IrSi (space group Pnma), 0.2 at.% excess Si by r2SCAN + dilute-defect thermodynamics (remark: this method missed its lab check on diffusion in compounds; the perfect crystal would probably distort at 0 K; a lower path may exist; the crystal distorts easily, so it may depend on the cell; may not be converged with the cell's size) -> sum of effective vacancy formation and migration energies for Ir vacancy diffusion along b at 300 °C 3.07 eV, effective activation energy for diffusion along b via the Si antisite-vacancy pair at 300 °C (formation + migration) 2.53 eV, effective activation energy for divacancy-mediated diffusion along the b axis at 300 °C (formation + migration) 4.71 eV